- amorphous In-Ga-Zn oxide (In:Ga:Zn = 1:1:4), O atom (bonded to 2 In and 2 Zn; 3.92 Å from the defect) at interstitial H (charge +1; as a hydroxyl; nearest metals Zn at 2.4 Å, Zn at 2.5 Å, Zn at 2.5 Å, Zn at 2.7 Å and In at 3.2 Å): r²SCAN (remark: such values missed their lab check; a learned potential made the glass) ¹⁷O quadrupolar coupling constant C_Q -1.36 MHz, asymmetry parameter η of the electric field gradient tensor 0.57
- zinc-blende AlP (space group F-43m), Ru on Al's site, charge +1: HSE Ru self-force constant (same in all directions) 18.2 eV/Å²
- amorphous In-Ga oxide (In:Ga = 2:1), Ga atom (bonded to 4 O; 3.70 Å from the defect) at interstitial H (charge -1; as H on metal; nearest metals In at 1.9 Å, In at 2.3 Å, Ga at 3.0 Å, Ga at 3.1 Å and In at 3.2 Å): LAK on r2SCAN geometries (remark: such values missed their lab check; a learned potential made the glass; usually not the lowest form at this charge; the sign means little, as η is near 1) ⁷¹Ga quadrupolar coupling constant C_Q -13.9 MHz
- adsorbate-free β-phase Ga2O3(010), ordered monolayer of the sulfonic acid C12H26O3S (R-SO3H → RSO3* + H*, R = dodecyl, H* on a surface anion), 4.37 molecules per nm², 3 per cell: optB88-vdW on rev-vdW-DF2 geometries (remark: not checked against measurements; the uncoated surface has a lower, rebuilt form) per-molecule reaction energy ΔEr (from the uncoated surface and gaseous reactant, ΔEr < 0 favorable) -4.16 eV
- non-crystalline In–Ga–Zn oxide with [In]:[Ga]:[Zn] = 2:1:3, O atom (bonded to 2 In and 2 Zn; 2.98 Å from the defect) at an O vacancy holding one H (charge +1; as H on metal; the missing O was bonded to 4 In; nearest metals In at 2.1 Å, In at 2.2 Å, In at 2.4 Å, In at 2.7 Å and Zn at 3.0 Å): r²SCAN (remark: such values missed their lab check; a learned potential made the glass) ¹⁷O quadrupolar coupling constant C_Q 2.89 MHz, asymmetry parameter η of the electric field gradient tensor 0.49
- SrF2(111) slab, reaction Sr(NMe2)* + F* + Ga(NMe2)3(g) → Sr(NMe2)2* + GaF(NMe2)2(g) at a top Sr atom (originally bonded to 7 F), 1.29 nm² cell: r2SCAN+rVV10 (remark: not checked against measurements) reaction energy of the ligand's uptake 1.46 eV
- aqueous oxidation of the Si-Si bond of SiF3-SiH2BH3⁻ (a cluster model of boron-doped silicon) by H2O2, 3 further explicit waters, etchant at 1 mol/L, multistep oxidation: r2SCAN-D4/SMD//B3LYP-D4 (remark: this method missed its lab check) Gibbs free energy of association of the separated reactants into the reactant complex at 25 °C 26.9 kJ/mol, relative Gibbs energy of the intermediate adduct (25 °C, separated reactants taken as zero) 47.9 kJ/mol, relative Gibbs energy of TS2 at 25 °C (forming Si-O, breaking Si-Si and O-O, transferring H, separated reactants = 0) 35.9 kJ/mol, ΔG of the product complex vs. separated reactants (25 °C) -494.6 kJ/mol
- MgZnO2 (Pmc21) with 12.5% of the Zn sites occupied by Ce (2.6×10²¹ cm⁻³), ordered alloy, periodic array of neutral dopants, at the undoped r2SCAN lattice, no spin-orbit coupling: LAK on r2SCAN geometries (remark: not checked against measurements; the mass is rough, as the band is strongly mixed) Fermi-surface band velocity as a fraction of the undoped band's, corrected for folding by the dopant superlattice 0.82
- Ag_6/(2×1)-O/Mo(110) (θ_O = 0.5 ML, O at 3-fold hollow sites), unreacted with the surface: GGA-PBEsol (remark: the same calculation in r2SCAN+rVV10 missed its lab check; a larger cell may hold a lower, longer shape; the flat form isn't level) total energy difference, heaped or upright configuration minus flat-lying configuration -0.04 eV
- reaction AlH3(N(CH3)3)* → AlH2(N(CH3)3)* + H* on Al-terminated Al3Ti(110) precovered with 17.9 Ti per nm², 1.4 nm² cell: r2SCAN+rVV10//rev-vdW-DF2 (remark: the same calculation in rev-vdW-DF2 missed its lab check on clean surfaces' barriers; may include the slab's own magnetism; the program warned about an electronic state; an adsorbed state may be short-lived; it may split as it lands; the surface itself rearranges; the top lies below the separated reactants or products) forward barrier Ea,fwd, referenced to the adsorbed reactant -0.08 eV
- CoCl2 adsorbed on Al/Co-terminated CoAl(110) precovered with 6.6 H per nm², 0.91 nm² cell: RPBE//rev-vdW-DF2 (remark: the same calculation in rev-vdW-DF2 missed its lab check on clean surfaces) ΔE_ads (negative for stable adsorption) -1.64 eV
- α-cristobalite SiO2(101) slab bearing 4.9 single silanols (≡Si-OH) per square nanometer of surface, band of the O-H stretch of OH bonded to Si and Zr (one mode per cell) at the reacting site before the step Zr-O-H* + HfCl4 → Zr-O-HfCl3* + HCl (earlier: ZrCl4 binds at O-H and loses Cl as HCl, then H2O replaces the grafted group's Cl with OH, releasing HCl (three times)), 1.6 nm² cell: GGA-PBEsol bond length averaged over the stretching bonds 0.982 angstrom
- surface reaction CH3CH2I_ads → CH2CH2I_ads + H_ads on Ru(0001) with 9.8 × 10¹⁴ cm⁻² of preadsorbed O, 1.02 nm² cell: harmonic transition-state theory on RPBE//rev-vdW-DF2 (remark: the barrier may be too high, as the path starts above the reactants' lowest state) log10 kf(200 °C) in s⁻¹ -4.5, log10 kf(300 °C) in s⁻¹ -1.7, log10 kf(400 °C) in s⁻¹ 0.3, log10(k_rev/s⁻¹) at 300 °C, per site at unit coverages 9.0
- wurtzite GaN (space group P63mc), Al on Ga's site next to Fe on Ga's site, charge 0, spin 5/2, about C1 symmetry, nucleus: N with 3 Ga at 1.95 Å and 1 Fe at 1.97 Å, 1.97 Å from the atom with the most spin: PBEsol on HSE06 geometries a_iso(¹⁴N) 4.57 MHz, dipolar hyperfine coupling T of ¹⁴N (A∥ = A_iso + 2T) 0.94 MHz, CQ(¹⁴N) -0.72 MHz, Voronoi spin population of the atom 0.203 electrons
- orthorhombic ordered Mg0.5Zn0.5O (space group No. 26), Zn-site Fe (Fe_{Zn}), an ordered alloy: HSE (remark: this method missed its lab check on levels) 0–0 transition energy for hole capture starting from charge state 0 2.99 eV, E_rel (h⁺ capture at q = 0) 1.08 eV, average phonon energy for hole capture in charge state 0 70 meV, Huang–Rhys factor S (lower bound, hole capture, q = 0) 15.4, classical activation barrier to radiationless hole capture at a centre of charge 0 0.84 eV, PL peak position for radiative hole capture by the 0 charge state 1.91 eV
- gas-phase proton-transfer reaction InH2Cl + H2 → InH3 + HCl: PW6B95-D3(BJ)//ωB97X-D3(BJ) heat of reaction ΔH at 298 K 116.9 kJ/mol
- IrAl (space group Pm-3m), Rh migration by the vacancy mechanism, on Ir's site, paired with a vacancy of Ir: RPBE on r2SCAN geometries (remark: the same calculation in r2SCAN missed its lab check; an upper bound) extrinsic diffusion activation energy (fixed vacancy concentration) 4.44 eV
- interstitial In atom in the vicinity of the a-Al2O3/a-InGaZn4O7 interface, 4.6 Å into the amorphous Al2O3 from interface 1, bonded to 5 O at charge +3, bonded to 1 Al + 3 O at charge +1: HSE (remark: one site in one model; this method missed its lab check) isotropic In-115 hyperfine coupling constant of the atom with the largest spin density, charge state +2 10615.9 MHz
- Si2H6* → 2 SiH3* over Cl-covered, Si-terminated NiSi2(111) at an Cl density of 9.5 nm⁻², 1.15 nm² cell: RPBE//rev-vdW-DF2 (remark: the surface itself rearranges; the layer rearranges into a higher form than its reference, and a lower one may exist; no saddle, and the path may rise further) energy of the highest point on the proposed reaction path with respect to the isolated adsorbed products 1.51 eV, peak energy of the proposed reaction pathway with respect to the gaseous reactant 4.31 eV
- glassy Ta2O5, reaction Ta-O + CH3OH → Ta-OCH3 + H-O of one molecule with one Ta-O bond, at one 2.03 Å bond picked as typical, with the attacked Ta bonded to 6 O, and the leaving O to 3 Ta at angles of 130° and 135° to the bond: PBE0-D3(BJ) on r2SCAN+rVV10 geometries (remark: barely checked against measurements; a learned potential made the glass; other bonds change too; probably about 0.2 eV too low, to judge by coupled cluster on molecules; the search is unsure in glasses with a metal; the attacked bond doesn't fully break) energy of the transition state with respect to the separated reactants (free molecule and glass) 2.26 eV
- ferroelectric orthorhombic hafnia, Zr–vacancy complex (Zr_{Hf}–Va_{O}), charge +1, spin 1/2, on the O site with 3 Hf at a mean 2.10 Å, about C1 symmetry, nucleus: O with 2 Hf at 2.05 to 2.15 Å and 1 Zr at 2.12 Å, 2.12 Å from the atom with the most spin: HSE (remark: the electron may be partly the host's own) l = 1 component of the spin population in the atom's PAW sphere 0.014 electrons
- Ni(dmap)2 adsorbed on Al-terminated Ni2Al3(10-11), dmap: 1-dimethylamino-2-propoxide: detailed balance with unit sticking on rev-vdW-DF2 (remark: this method missed its lab check on binding energies) log10(k_des/s⁻¹) at 200 °C -37.8, log10(k_des/s⁻¹) at 300 °C -28.0, log10(k_des/s⁻¹) at 400 °C -21.1
- Ruddlesden-Popper Sr4Ti3O10 with 4 Pb for Sr in 2 formula units, lowest arrangement found, stress-free, space group P1, the ideal Ruddlesden-Popper cell's axes a ≤ b, single domain at 0 K and fixed strain: r2SCAN+rVV10 with PBEsol's Born charges and ε∞ (remark: this method missed its lab check; the cell is polar, so this may be a frozen ferroelectric's response; its symmetry isn't settled) orientationally averaged static dielectric constant 86.5, static εr (E ∥ a) 130, static permittivity in the b direction 38.5, static εr along c 91.1
- reaction Rh(EtCp)(chd)* + O* → Rh(cyclo[CH2CHCHCHCHCH])(EtCp)* + OH* on Rh(111) precovered with 7.6 O per nm², 1.57 nm² cell, chd: 1,3-cyclohexadiene: harmonic transition-state theory on rev-vdW-DF2 (remark: this method missed its lab check on clean surfaces' barriers; the layer rearranges into a lower form than its reference; includes a transfer of charge that depends on the cell, and is probably overstated; the layer has a lower arrangement that the search missed; the search may have missed a lower arrangement of the layer; may be too fast, as any rise to the separated fragments isn't counted) log10 of the forward rate constant in s⁻¹ at 200 °C, per site at unit coverages 7.3, log10 of the forward rate constant in s⁻¹ at 300 °C, per site at unit coverages 8.3, log10 of the forward rate constant in s⁻¹ at 400 °C, per site at unit coverages 8.9
- product complex of the gas-phase abstraction Rh(EtCp)(CO)2 + F → Rh(cyclo[C(CHCH3)CHCHCHCH])(CO)2 + HF, doublet: ωB97X-D3(BJ) C–H separation for the bond that undergoes scission in the reaction 3.19 angstrom, Mayer bond order of the C–H bond broken in the reaction 0.00, fluorine–hydrogen distance for the bond that the reaction forms 0.95 angstrom, Mayer bond order of the F–H bond formed in the reaction 0.92
- excess Au atom in non-crystalline W50Si20N30, relaxed from the largest voids, mean over sites: r²SCAN (remark: not checked against measurements; a learned potential made the glass; an estimate, as the glass settled further at some sites) solution energy with respect to elemental bulk Au 1.22 eV
- amorphous In-Zn-O with In:Zn = 1:5, 78 O atoms, defect-free, quenched sample 5: r2SCAN with semicore states (remark: such values missed their lab check; a learned potential made the glass) average absolute nuclear quadrupole coupling constant C_Q of ¹⁷O across all sites 2.35 MHz, average magnitude of C_Q(¹⁷O) for the 6 O atoms bonded to 3 metals 3.49 MHz, average magnitude of C_Q(¹⁷O) for the 65 O atoms bonded to 4 metals 2.32 MHz, average magnitude of C_Q(¹⁷O) for the 7 O atoms bonded to 5 metals 1.61 MHz
- NH2/H-terminated Si(100)-(2×1) (one of each per dimer, all NH2 on the same side of the dimer row), reaction N-H* + SiH2(NEt2)2 → N-SiH2(NEt2)* + HNEt2 (first ligand exchange), 1.18 nm² cell: HSE06-D3(BJ)//r2SCAN+rVV10 (remark: r2SCAN+rVV10 missed its lab check on barriers; a higher saddle may lie on the way; crowded by its periodic images) E_act (adsorbed reactants → TS) 1.05 eV, ETS relative to the separated reactants 0.29 eV, overall energy barrier including desorption (largest rise from any state to a subsequent one) 1.05 eV
- tetragonal BaTiO3 (BTO) (space group No. 99), cleavage along the (110) plane, tetragonal perovskite structure, a cut that shares one atomic plane's atoms between the two sides, with O outermost on both sides: r2SCAN+rVV10 on r2SCAN geometries (remark: not checked against measurements; in r2SCAN the structure is unstable, or nearly so, even before it's strained; this cut was chosen for its relaxed work, and a flat one may break fewer bonds) unrelaxed work of separation (both surfaces combined) 4.82 J/m2, ideal cleavage strength (rigid separation, estimated at the opening where the r2SCAN stress peaks) 30.4 GPa
- Ru(cyclo[CCHCHCHCH]) on RuAl(110) (Ru/Al-terminated): r2SCAN+rVV10//rev-vdW-DF2 (remark: the same calculation in rev-vdW-DF2 missed its lab check; an adsorbate's ring lies on the surface, and has nearly left its metal; the slab's lower magnetic state isn't used) E_form (ref. Ru(s), CH4(g), H2(g)) 6.09 eV
- rupture of the Si–N bond of Si(NHSiH3)(NH2)2-NH2 (a molecular model of silicon nitride) by the HF2⁻ anion together with the NH4⁺ cation in water, 3 further explicit waters, etchant at 1 mol/L, its parts already together, associative path: LC-ωPBE-D3(BJ)/SMD//B3LYP-D4 (remark: this method missed its lab check; ωB97M-V's Si-N barriers are far below those from measured etch rates) overall free-energy barrier ΔG‡ (25 °C, largest climb from the reactants or any earlier minimum) 31.3 kJ/mol, common logarithm of the transition-state theory (TST) rate per bond per second with 1 molar pre-associated etchant at 25 °C 7.3
- gas-phase abstraction Ru(acac)2(CO)2 + OH → Ru(CH3C(O)CHC(CH2)O)(acac)(CO)2 + H2O, acac: acetylacetonate: PBE0-D3(BJ)//ωB97X-D3(BJ) (remark: the same calculation in ωB97M-V missed its lab check on activation energies) enthalpy of activation at 298 K (doublet pathway, from separated reactants) -24.3 kJ/mol